DFT results

α-cristobalite SiO2(101) with 4.9 single silanols per nm², band of the bend of OH bonded to Si (mixed with the Si-O stretch of OH bonded to Si; motion of the slab's own bonds; the 3rd highest in wavenumber of 3 such; one mode per cell) at the reacting site after the step O-H* + HfCp(NMe2)3 → O-Hf(C5H5)(NMe2)2* + HNMe2, 1.6 nm² cell; rev-vdW-DF2 (remark: such values missed their lab check in r2SCAN+rVV10; the product may have lower forms); harmonic normal-mode frequency 977 1/cm